Formula & Case & Theory & Average length of the stretching bonds [Å] & Interatomic force constant along the bond axis, from the Cartesian Hessian [eV/Å²] & Hydrogen-bonded H···Br separation [Å] \\
\hline
α-cristobalite SiO2(101) with 4.9 single silanols per nm² & band of the O-H stretch of weakly hydrogen-bonded OH bonded to Si (the higher in wavenumber of 2 such; one mode per cell) at the reacting site before the step O-HfBr3* + H → O-HfBr2* + HBr (earlier: HfBr4 binds at O-H and loses Br as HBr), 1.6 nm² cell & r2SCAN+rVV10 & 0.964 & 48.3 & 2.67 \\